Computed values

crystal; space group; case; theory; unrelaxed formation energy E_f [eV]; total moment difference (final − initial) [μB]
YBO2Se; No. 36; Va_O^{×} center, 4a site (0, 0.03, 0.08), O-rich conditions; r2SCAN meta-GGA; 7.12; 0.0
Sc5Bi3; No. 62; Va_Sc^{×} center, Sc-rich growth conditions, 4c site at fractional coordinates (0.23, 0.25, 0.32); r2SCAN meta-GGA; 1.11; 0.0